Task: estimate the TM result for orthorhombic PtNi3Zn4 (Pmmm).
Answer: mean density of states in a window of roughly ±0.4 eV centred on E_F 0.345 states/eV per atom

Task: estimate the r2SCAN meta-GGA result for a neutral Li vacancy (site 3 of 3) in Li3LuBr6 (C2) (30-atom cell, from the pure elements).
Answer: energy of formation 4.47 eV

Q: What does HSE06 hybrid DFT give for a Si_As center (site 1 of 5) in monoclinic In7AlAs5Sb3 (Pm) (1 of 10 replaced)?
A: The ΔE_sub is 1.72 eV.

Q: What does r2SCAN meta-GGA give for a Ti_Mo center in hexagonal Mo2Ga2C (P63/mmc) (1 of 16 replaced)?
A: The mean density of states in a window of roughly ±0.4 eV centred on E_F is 0.422 states/eV per atom.

Task: estimate the r2SCAN meta-GGA result for a Bi_Ca center in orthorhombic CaTi2O4 (Cmcm) (1 of 6 replaced).
Answer: lattice parameter along the a axis 3.095 angstrom, b lattice parameter 9.695 angstrom, unit cell dimension c 10.10 angstrom, average bond length at the dopant site (6 nearest neighbors) 2.378 angstrom and volume change per atom 1.346 %

Q: What does DFT (PBEsol) give for tetragonal Ca2Pd2Bi (P4/mbm)?
A: The frequency of the lowest Γ-point optical mode (negative values denote imaginary frequencies) is 38.28 1/cm.

Task: estimate the mBEEF result for a Rb_Cs center in tetragonal CsK2CoO2 (I4/mmm) (1 of 5 replaced).
Answer: net μ_spin per cell 10 μ_B and highest spin moment of any atom 1.797 μ_B

Task: estimate the PET-OMAD-S (machine-learned potential) result for triclinic In5AlAs4P2 (P1).
Answer: bulk elastic modulus 59 GPa

Task: estimate the DFT (PBEsol) result for Sb substituting for Ta in LaTaO4 (Cmc21) (1 in 4).
Answer: ΔE_sub 5.32 eV

Q: What does HSE06 hybrid DFT give for a (100)-oriented surface of tetragonal HfCuSiAs (P4/nmm) (5.4 Å thick layer) (remark: doubtful: it includes the strain energy of another functional's geometry)?
A: The surface energy is 1.99 J m-2.

Q: What does MGGAC give for a (100)-oriented film of ScHfCu (thickness: approx. 8 Å)?
A: The work function Φ is 3.57 eV.

Task: estimate the PBEsol+SOC result for NbVAu10 (C2/m) (remark: not the ground state; doubtful: the run may have ended in a false, metastable or unconverged electronic or spin state).
Answer: mean density of states in a window of roughly ±0.4 eV centred on E_F 0.799 states/eV per atom

Q: What does HSE06 hybrid DFT give for a (100)-oriented surface of orthorhombic strontium peroxide (Immm) (14.7 Å thick layer)?
A: The electron affinity is 0.81 eV.

Task: estimate the r2SCAN meta-GGA result for Ga substituting for Hg in CsCl-type CaHg (Pm-3m) (1 in 16).
Answer: mean density of states in a window of roughly ±0.4 eV centred on E_F 0.552 states/eV per atom

Task: estimate the MS1 result for a Ta_Hf center in tetragonal SrHfIr2Al (I-4m2) (1 of 5 replaced) (remark: doubtful: it includes the strain energy of another functional's geometry).
Answer: ΔE_sub 0.65 eV

Task: estimate the HSEsol result for a (001)-oriented surface of tetragonal CrCu8 (I4/mmm) (7.3 Å thick layer).
Answer: work function Φ 4.32 eV

Task: estimate the r2SCAN meta-GGA result for a neutral V vacancy (14-fold site) in V3WMn4 (Pmmm) (32-atom cell).
Answer: mean density of states in a window of roughly ±0.4 eV centred on E_F 0.513 states/eV per atom

Task: estimate the r2SCAN+rVV10 result for a neutral In-on-Te antisite (site 4 of 6) in a sheet of BiIn2SbTe6 (20-atom cell, from the pure elements).
Answer: energy of formation 1.67 eV

Q: What does TM give for a neutral Y_i center in rhombohedral Y8Ge3PS4 (R-3m) (32-atom supercell, referenced to the pure elements) (remark: doubtful: it includes the strain energy of another functional's geometry)?
A: The energy of formation is 3.95 eV.

Q: What does MACE-MPA-0 (machine-learned potential) give for a neutral V_Pd center (site 2 of 5) in tetragonal Sc3Pd12Sn (P4/mmm) (32-atom supercell, referenced to the pure elements)?
A: The energy of formation is 1.17 eV.

Q: What does HSE06 hybrid DFT give for an I_Se center (next to 1 Hg and 3 Mg) in orthorhombic ordered Mg0.5Hg0.5Se (Pmn21) (1 of 16 replaced) (remark: doubtful: it includes the strain energy of another functional's geometry)?
A: The ΔE_sub is 1.16 eV.

Q: What does r2SCAN meta-GGA give for zinc-blende AlP (F-43m)?
A: The average electronic part of the relative permittivity is 7.326, the polarization-averaged long-wavelength refractive index is 2.707 and the extraordinary minus ordinary refractive index is 0.000.
Experiment gives it an electronic permittivity of 7.6 (cubic) and a refractive index of 3 (zincblende, 298 K).

Q: What does PET-OMat-S (machine-learned potential) give for tetragonal NbW2Si6 (I4/mmm)?
A: The arithmetic mean of the Voigt and Reuss shear moduli is 146.3 GPa, the polycrystalline Young's modulus (Hill) is 351.5 GPa, the stiffness matrix element C11 is 326.4 GPa, the stiffness matrix element C12 is 151.3 GPa, the stiffness matrix element C13 is 95.10 GPa and the stiffness matrix element C33 is 434.1 GPa.

Q: What does r2SCAN meta-GGA give for Sc3SnO (Pm-3m)?
A: The lattice parameter along the a axis is 4.434 angstrom.